Calculated properties

| compound | symmetry | case | theory | remark | result |
|---|---|---|---|---|---|
| tantalum disulfide (TaS2) | R-3m, rhombohedral | substitutional In impurity at the Ta site, x_In = 14.3% | OFR2 | doubtful: the cells may differ in a second way, such as a distortion that only some of them made, so their differences needn't come from the stated change | electronic DOS in a window of about ±0.4 eV centered on the Fermi energy 0.340 states/eV per atom |
| Ag5SbS4 | Cmc21 | Mg substituting for Sb, 1 in 4 | BEEF-vdW | doubtful: it includes the strain energy of another functional's geometry | ΔE_sub -0.87 eV |
| Y2Au2Bi | P4/mbm | - | PBEsol | - | heat of formation -0.85 eV/atom |
| Sr3PtGa3Ge2 | P31m, trigonal | neutral Pt on the Ga site, 27 atoms/cell | PBEsol | - | electronic DOS in a window of about ±0.4 eV centered on the Fermi energy 0.454 states/eV per atom |
| MgHgSe2 | P21/m, monoclinic | neutral H in an interstitial position, pure-element reservoirs, 32-atom supercell | PBEsol | - | formation enthalpy 1.26 eV |
| orthorhombic silicon diarsenide | - | substitutional Al impurity at the Si site (site 1 of 2), 1-in-16 replacement | HSE06+D3(BJ) | - | calculated largest gap near E_F 0.862 eV; calculated E_LUMO − E_HOMO 0.000 eV |
| (110)-oriented Fe5PtPd3Ni surface | P4mm, tetragonal | film thickness 3.7 Å | HSE03 | - | electronic DOS in a window of about ±0.2 eV centered on the Fermi energy 0.371 states/eV per atom; spin polarisation near the Fermi level -42.90 %; maximum local spin moment 3.601 μB |
| CoNi6Cu | P4/mmm, tetragonal | substitutional Pd impurity at the Ni site (next to 4 Co and 8 Ni), 1-in-24 replacement | PET-OMat-S (machine-learned potential) | - | ΔE_sub 0.31 eV |